First-principles data

AuGaS2 (I-42m) | r2SCAN+D3(BJ) | formation energy: -0.49 eV/atom
rhombohedral La$_3$InCu$_4$O$_8$ (R$\bar{3}$m, No. 166) | vdW-DF (remark: doubtful: it includes the strain energy of another functional's geometry) | formation energy: -2.11 eV/atom
HfPdGe2 (P4/mmm) | DFT (PBEsol) | formation energy: -0.52 eV/atom
hexagonal Sr$_2$CuAgP$_2$ (P$\bar{6}$m2, No. 187) | DFT (PBEsol) | formation energy: -0.80 eV/atom
trigonal Hf$_2$NbC$_3$ (P$\bar{3}$m1, No. 164) | DFT (PBEsol) | formation energy: -0.90 eV/atom
monoclinic Na$_2$Be$_2$AsP (C2/m, No. 12) | SCAN | formation energy: -0.56 eV/atom
trigonal ZrTaGaC (P$\bar{3}$m1, No. 164) | HSE06 hybrid DFT | formation energy: -0.75 eV/atom
triclinic LiCdBO$_3$ (P$\bar{1}$, No. 2) | RPA@r2SCAN | formation energy: -2.16 eV/atom
trigonal ZrNb$_3$Al$_2$C$_2$ (P3m1, No. 156) | r2SCAN meta-GGA | formation energy: -0.66 eV/atom
tetragonal Sc$_6$CuAuIn$_4$ (I4/mmm, No. 139) | r2SCAN meta-GGA | formation energy: -0.56 eV/atom
orthorhombic TiIr (Cmcm, No. 63) | PET-OMat-S (machine-learned potential) | formation energy: -0.87 eV/atom
monoclinic Ga$_3$AlN$_2$P$_2$ (Cm, No. 8) | DFT (PBEsol) | formation energy: -0.41 eV/atom